Simulation summary

Q: What does HSE06 hybrid DFT give for zinc blende CdTe (temperature: 300)?
A: The lattice thermal conductivity along the most conductive direction at 300 K from the Boltzmann transport equation with HSE06 is 6.81 W/m·K, the direction-averaged LTC in the isotopically pure limit at 300 K (phonon BTE at the HSE06 level) is 6.93 W/m·K, the fractional four-phonon scattering rate Γ_4/Γ_tot of heat-carrying phonons at 300 K from the HSE06 Boltzmann transport equation (BTE) is 23.8 %, the phonon mean free path at 50% cumulative lattice thermal conductivity at 300 K (BTE, HSE06) is 180.3 nm, the κ_L along a at 300 K (HSE06, BTE) is 6.81 W/m·K and the bb component of the lattice thermal conductivity tensor at 300 K (BTE with HSE06 force constants) is 6.81 W/m·K.
As measured, it has a thermal conductivity of 6.3 W/(m K) (cubic, 300 K).

Task: estimate the HSE06 hybrid DFT result for Li5Cu(PO4)2 (Pm) (temperature: 300).
Answer: lattice thermal conductivity along the most conductive direction at 300 K from the Boltzmann transport equation with HSE06 3.85 W/m·K, direction-averaged LTC in the isotopically pure limit at 300 K (phonon BTE at the HSE06 level) 3.53 W/m·K, fractional four-phonon scattering rate Γ_4/Γ_tot of heat-carrying phonons at 300 K from the HSE06 Boltzmann transport equation (BTE) 13.5 %, phonon mean free path at 50% cumulative lattice thermal conductivity at 300 K (BTE, HSE06) 31.9 nm, κ_L along a at 300 K (HSE06, BTE) 3.81 W/m·K and bb component of the lattice thermal conductivity tensor at 300 K (BTE with HSE06 force constants) 3.38 W/m·K

Task: estimate the HSE06 hybrid DFT result for LiYSiO4 (P21/c).
Answer: lattice thermal conductivity along the most conductive direction at 300 K from the Boltzmann transport equation with HSE06 7.77 W/m·K

Task: estimate the HSE06 hybrid DFT result for CuAlSiSe4 (I-4) (temperature: 300).
Answer: lattice thermal conductivity along the most conductive direction at 300 K from the Boltzmann transport equation with HSE06 6.16 W/m·K, direction-averaged LTC in the isotopically pure limit at 300 K (phonon BTE at the HSE06 level) 5.19 W/m·K, fractional four-phonon scattering rate Γ_4/Γ_tot of heat-carrying phonons at 300 K from the HSE06 Boltzmann transport equation (BTE) 8.8 %, phonon mean free path at 50% cumulative lattice thermal conductivity at 300 K (BTE, HSE06) 119.6 nm, κ_L along a at 300 K (HSE06, BTE) 4.60 W/m·K and bb component of the lattice thermal conductivity tensor at 300 K (BTE with HSE06 force constants) 4.60 W/m·K

Q: What does HSE06 hybrid DFT give for AgHg2InS4 (Cm)?
A: The lattice thermal conductivity along the most conductive direction at 300 K from the Boltzmann transport equation with HSE06 is 0.83 W/m·K and the increase in lattice thermal conductivity on isotopic purification at 300 K (HSE06) is 0.23 %.

Q: What does HSE06 hybrid DFT give for triclinic BiTaO4 (temperature: 300)?
A: The lattice thermal conductivity along the most conductive direction at 300 K from the Boltzmann transport equation with HSE06 is 2.21 W/m·K, the direction-averaged LTC in the isotopically pure limit at 300 K (phonon BTE at the HSE06 level) is 1.94 W/m·K, the fractional four-phonon scattering rate Γ_4/Γ_tot of heat-carrying phonons at 300 K from the HSE06 Boltzmann transport equation (BTE) is 12.5 %, the phonon mean free path at 50% cumulative lattice thermal conductivity at 300 K (BTE, HSE06) is 5.9 nm, the κ_L along a at 300 K (HSE06, BTE) is 1.88 W/m·K and the bb component of the lattice thermal conductivity tensor at 300 K (BTE with HSE06 force constants) is 1.76 W/m·K.

Task: estimate the HSE06 hybrid DFT result for LiMgBN2 (I-4m2).
Answer: lattice thermal conductivity along the most conductive direction at 300 K from the Boltzmann transport equation with HSE06 34.94 W/m·K

Task: estimate the HSE06 hybrid DFT result for AgCo4InSe8 (F-43m).
Answer: lattice thermal conductivity along the most conductive direction at 300 K from the Boltzmann transport equation with HSE06 8.43 W/m·K

Q: What does HSE06 hybrid DFT give for corundum-type Mg4Ta2O9?
A: The lattice thermal conductivity along the most conductive direction at 300 K from the Boltzmann transport equation with HSE06 is 7.93 W/m·K.

Q: What does HSE06 hybrid DFT give for chalcopyrite MgSiAs2 (temperature: 300)?
A: The lattice thermal conductivity along the most conductive direction at 300 K from the Boltzmann transport equation with HSE06 is 19.98 W/m·K, the direction-averaged LTC in the isotopically pure limit at 300 K (phonon BTE at the HSE06 level) is 20.20 W/m·K, the fractional four-phonon scattering rate Γ_4/Γ_tot of heat-carrying phonons at 300 K from the HSE06 Boltzmann transport equation (BTE) is 10.8 %, the phonon mean free path at 50% cumulative lattice thermal conductivity at 300 K (BTE, HSE06) is 228.5 nm, the κ_L along a at 300 K (HSE06, BTE) is 19.98 W/m·K and the bb component of the lattice thermal conductivity tensor at 300 K (BTE with HSE06 force constants) is 19.98 W/m·K.

Q: What does HSE06 hybrid DFT give for Mg4Sb2O9 (P-3c1)?
A: The lattice thermal conductivity along the most conductive direction at 300 K from the Boltzmann transport equation with HSE06 is 10.31 W/m·K.

Q: What does HSE06 hybrid DFT give for CuAlTe2 (I-42d) (temperature: 300)?
A: The lattice thermal conductivity along the most conductive direction at 300 K from the Boltzmann transport equation with HSE06 is 8.47 W/m·K, the direction-averaged LTC in the isotopically pure limit at 300 K (phonon BTE at the HSE06 level) is 8.53 W/m·K, the fractional four-phonon scattering rate Γ_4/Γ_tot of heat-carrying phonons at 300 K from the HSE06 Boltzmann transport equation (BTE) is 16.2 %, the phonon mean free path at 50% cumulative lattice thermal conductivity at 300 K (BTE, HSE06) is 137.4 nm, the κ_L along a at 300 K (HSE06, BTE) is 8.33 W/m·K and the bb component of the lattice thermal conductivity tensor at 300 K (BTE with HSE06 force constants) is 8.33 W/m·K.
In experiments on CuAlTe2 (I-42d), the thermal conductivity is 0.032 W/(cm K), or 3.2 W/(m K) (chalcopyrite).

Task: estimate the HSE06 hybrid DFT result for InGaTeO6 (P321) (temperature: 300).
Answer: lattice thermal conductivity along the most conductive direction at 300 K from the Boltzmann transport equation with HSE06 8.93 W/m·K, direction-averaged LTC in the isotopically pure limit at 300 K (phonon BTE at the HSE06 level) 8.78 W/m·K, fractional four-phonon scattering rate Γ_4/Γ_tot of heat-carrying phonons at 300 K from the HSE06 Boltzmann transport equation (BTE) 2.8 %, phonon mean free path at 50% cumulative lattice thermal conductivity at 300 K (BTE, HSE06) 92.2 nm, κ_L along a at 300 K (HSE06, BTE) 8.58 W/m·K and bb component of the lattice thermal conductivity tensor at 300 K (BTE with HSE06 force constants) 8.58 W/m·K

Q: What does HSE06+D3 give for Ge2Te3 (C2/m) (temperature: 300)?
A: The lattice thermal conductivity along the most conductive direction at 300 K from the Boltzmann transport equation with HSE06 is 0.92 W/m·K, the direction-averaged LTC in the isotopically pure limit at 300 K (phonon BTE at the HSE06 level) is 0.72 W/m·K, the fractional four-phonon scattering rate Γ_4/Γ_tot of heat-carrying phonons at 300 K from the HSE06 Boltzmann transport equation (BTE) is 15.1 %, the phonon mean free path at 50% cumulative lattice thermal conductivity at 300 K (BTE, HSE06) is 6.0 nm, the κ_L along a at 300 K (HSE06, BTE) is 0.63 W/m·K and the bb component of the lattice thermal conductivity tensor at 300 K (BTE with HSE06 force constants) is 0.92 W/m·K.

Q: What does HSE06 hybrid DFT give for MnTaO4 (P-1) (temperature: 300) (remark: without scattering by spins)?
A: The lattice thermal conductivity along the most conductive direction at 300 K from the Boltzmann transport equation with HSE06 is 10.54 W/m·K, the direction-averaged LTC in the isotopically pure limit at 300 K (phonon BTE at the HSE06 level) is 7.83 W/m·K, the κ_L along a at 300 K (HSE06, BTE) is 8.34 W/m·K, the bb component of the lattice thermal conductivity tensor at 300 K (BTE with HSE06 force constants) is 8.92 W/m·K and the phonon thermal conductivity along c at 300 K from Boltzmann transport calculations with the HSE06 hybrid functional is 5.75 W/m·K.

Q: What does HSE06 hybrid DFT give for AgAl3As2Te2 (P-4m2) (temperature: 300)?
A: The lattice thermal conductivity along the most conductive direction at 300 K from the Boltzmann transport equation with HSE06 is 4.33 W/m·K, the direction-averaged LTC in the isotopically pure limit at 300 K (phonon BTE at the HSE06 level) is 3.41 W/m·K, the fractional four-phonon scattering rate Γ_4/Γ_tot of heat-carrying phonons at 300 K from the HSE06 Boltzmann transport equation (BTE) is 19.3 %, the phonon mean free path at 50% cumulative lattice thermal conductivity at 300 K (BTE, HSE06) is 22.1 nm, the κ_L along a at 300 K (HSE06, BTE) is 4.33 W/m·K and the bb component of the lattice thermal conductivity tensor at 300 K (BTE with HSE06 force constants) is 4.33 W/m·K.

Q: What does HSE06 hybrid DFT give for Ba3Sn2 (P4_32_12)?
A: The lattice thermal conductivity along the most conductive direction at 300 K from the Boltzmann transport equation with HSE06 is 0.70 W/m·K.

Q: What does HSE06 hybrid DFT give for MgHg2CdS4 (I-42m) (temperature: 300)?
A: The lattice thermal conductivity along the most conductive direction at 300 K from the Boltzmann transport equation with HSE06 is 2.08 W/m·K, the direction-averaged LTC in the isotopically pure limit at 300 K (phonon BTE at the HSE06 level) is 1.89 W/m·K, the fractional four-phonon scattering rate Γ_4/Γ_tot of heat-carrying phonons at 300 K from the HSE06 Boltzmann transport equation (BTE) is 31.8 %, the phonon mean free path at 50% cumulative lattice thermal conductivity at 300 K (BTE, HSE06) is 37.3 nm, the κ_L along a at 300 K (HSE06, BTE) is 2.08 W/m·K and the bb component of the lattice thermal conductivity tensor at 300 K (BTE with HSE06 force constants) is 2.08 W/m·K.

Task: estimate the HSE06 hybrid DFT result for Lu2ZrO5 (C2/m) (temperature: 300).
Answer: lattice thermal conductivity along the most conductive direction at 300 K from the Boltzmann transport equation with HSE06 4.15 W/m·K, direction-averaged LTC in the isotopically pure limit at 300 K (phonon BTE at the HSE06 level) 3.64 W/m·K, fractional four-phonon scattering rate Γ_4/Γ_tot of heat-carrying phonons at 300 K from the HSE06 Boltzmann transport equation (BTE) 9.0 %, phonon mean free path at 50% cumulative lattice thermal conductivity at 300 K (BTE, HSE06) 19.9 nm, κ_L along a at 300 K (HSE06, BTE) 3.41 W/m·K and bb component of the lattice thermal conductivity tensor at 300 K (BTE with HSE06 force constants) 4.15 W/m·K

Task: estimate the HSE06 hybrid DFT result for BaCa2O3 (P-3m1) (temperature: 300).
Answer: lattice thermal conductivity along the most conductive direction at 300 K from the Boltzmann transport equation with HSE06 4.11 W/m·K, direction-averaged LTC in the isotopically pure limit at 300 K (phonon BTE at the HSE06 level) 3.84 W/m·K, fractional four-phonon scattering rate Γ_4/Γ_tot of heat-carrying phonons at 300 K from the HSE06 Boltzmann transport equation (BTE) 10.8 %, phonon mean free path at 50% cumulative lattice thermal conductivity at 300 K (BTE, HSE06) 8.4 nm, κ_L along a at 300 K (HSE06, BTE) 4.11 W/m·K and bb component of the lattice thermal conductivity tensor at 300 K (BTE with HSE06 force constants) 4.11 W/m·K

Q: What does HSE06 hybrid DFT give for CaSn(BO3)2 (R-3)?
A: The lattice thermal conductivity along the most conductive direction at 300 K from the Boltzmann transport equation with HSE06 is 12.63 W/m·K.

Q: What does HSE06 hybrid DFT give for MgSnN2 (Pna2_1)?
A: The lattice thermal conductivity along the most conductive direction at 300 K from the Boltzmann transport equation with HSE06 is 48.94 W/m·K.

Q: What does HSE06 hybrid DFT give for Ca5Sb2Te2 (C2/m) (temperature: 300)?
A: The lattice thermal conductivity along the most conductive direction at 300 K from the Boltzmann transport equation with HSE06 is 3.19 W/m·K, the direction-averaged LTC in the isotopically pure limit at 300 K (phonon BTE at the HSE06 level) is 2.44 W/m·K, the fractional four-phonon scattering rate Γ_4/Γ_tot of heat-carrying phonons at 300 K from the HSE06 Boltzmann transport equation (BTE) is 11.7 %, the phonon mean free path at 50% cumulative lattice thermal conductivity at 300 K (BTE, HSE06) is 25.0 nm, the κ_L along a at 300 K (HSE06, BTE) is 2.49 W/m·K and the bb component of the lattice thermal conductivity tensor at 300 K (BTE with HSE06 force constants) is 3.19 W/m·K.

Task: estimate the HSE06 hybrid DFT result for Zn2PN3 (Cmc21).
Answer: lattice thermal conductivity along the most conductive direction at 300 K from the Boltzmann transport equation with HSE06 32.44 W/m·K

Q: What does HSE06 hybrid DFT give for La2Be2O5 (C2/c)?
A: The lattice thermal conductivity along the most conductive direction at 300 K from the Boltzmann transport equation with HSE06 is 2.39 W/m·K.

Q: What does HSE06 hybrid DFT give for chalcopyrite CuGaTe2 (temperature: 300)?
A: The lattice thermal conductivity along the most conductive direction at 300 K from the Boltzmann transport equation with HSE06 is 10.28 W/m·K, the direction-averaged LTC in the isotopically pure limit at 300 K (phonon BTE at the HSE06 level) is 10.10 W/m·K, the fractional four-phonon scattering rate Γ_4/Γ_tot of heat-carrying phonons at 300 K from the HSE06 Boltzmann transport equation (BTE) is 15.2 %, the phonon mean free path at 50% cumulative lattice thermal conductivity at 300 K (BTE, HSE06) is 159.1 nm, the κ_L along a at 300 K (HSE06, BTE) is 9.73 W/m·K and the bb component of the lattice thermal conductivity tensor at 300 K (BTE with HSE06 force constants) is 9.73 W/m·K.
As measured, it has a thermal conductivity of 0.064 W/(cm K) (chalcopyrite).

Q: What does HSE06 hybrid DFT give for Li2PtO2 (Immm) (temperature: 300)?
A: The lattice thermal conductivity along the most conductive direction at 300 K from the Boltzmann transport equation with HSE06 is 27.02 W/m·K, the direction-averaged LTC in the isotopically pure limit at 300 K (phonon BTE at the HSE06 level) is 14.84 W/m·K, the fractional four-phonon scattering rate Γ_4/Γ_tot of heat-carrying phonons at 300 K from the HSE06 Boltzmann transport equation (BTE) is 13.0 %, the phonon mean free path at 50% cumulative lattice thermal conductivity at 300 K (BTE, HSE06) is 28.5 nm, the κ_L along a at 300 K (HSE06, BTE) is 27.02 W/m·K and the bb component of the lattice thermal conductivity tensor at 300 K (BTE with HSE06 force constants) is 7.43 W/m·K.

Task: estimate the HSE06 hybrid DFT result for calcite-type InBO3 (R-3c) (temperature: 300).
Answer: lattice thermal conductivity along the most conductive direction at 300 K from the Boltzmann transport equation with HSE06 16.06 W/m·K, direction-averaged LTC in the isotopically pure limit at 300 K (phonon BTE at the HSE06 level) 16.16 W/m·K, fractional four-phonon scattering rate Γ_4/Γ_tot of heat-carrying phonons at 300 K from the HSE06 Boltzmann transport equation (BTE) 4.7 %, phonon mean free path at 50% cumulative lattice thermal conductivity at 300 K (BTE, HSE06) 51.4 nm, κ_L along a at 300 K (HSE06, BTE) 15.95 W/m·K and bb component of the lattice thermal conductivity tensor at 300 K (BTE with HSE06 force constants) 15.95 W/m·K

Q: What does HSE06 hybrid DFT give for InGeO3 (P-31m)?
A: The lattice thermal conductivity along the most conductive direction at 300 K from the Boltzmann transport equation with HSE06 is 22.07 W/m·K and the increase in lattice thermal conductivity on isotopic purification at 300 K (HSE06) is 0.92 %.

Task: estimate the HSE06 hybrid DFT result for Al2SnO4F2 (Pnma) (temperature: 300).
Answer: lattice thermal conductivity along the most conductive direction at 300 K from the Boltzmann transport equation with HSE06 9.16 W/m·K, direction-averaged LTC in the isotopically pure limit at 300 K (phonon BTE at the HSE06 level) 8.78 W/m·K, fractional four-phonon scattering rate Γ_4/Γ_tot of heat-carrying phonons at 300 K from the HSE06 Boltzmann transport equation (BTE) 2.7 %, phonon mean free path at 50% cumulative lattice thermal conductivity at 300 K (BTE, HSE06) 46.1 nm, κ_L along a at 300 K (HSE06, BTE) 8.44 W/m·K and bb component of the lattice thermal conductivity tensor at 300 K (BTE with HSE06 force constants) 9.16 W/m·K

Task: estimate the HSE06 hybrid DFT result for NaLaSe2 (R-3m).
Answer: lattice thermal conductivity along the most conductive direction at 300 K from the Boltzmann transport equation with HSE06 3.51 W/m·K

Q: What does HSE06 hybrid DFT give for B3 BeS (temperature: 300)?
A: The lattice thermal conductivity along the most conductive direction at 300 K from the Boltzmann transport equation with HSE06 is 168.79 W/m·K, the direction-averaged LTC in the isotopically pure limit at 300 K (phonon BTE at the HSE06 level) is 183.67 W/m·K, the fractional four-phonon scattering rate Γ_4/Γ_tot of heat-carrying phonons at 300 K from the HSE06 Boltzmann transport equation (BTE) is 5.4 %, the phonon mean free path at 50% cumulative lattice thermal conductivity at 300 K (BTE, HSE06) is 214.1 nm, the κ_L along a at 300 K (HSE06, BTE) is 168.79 W/m·K and the bb component of the lattice thermal conductivity tensor at 300 K (BTE with HSE06 force constants) is 168.79 W/m·K.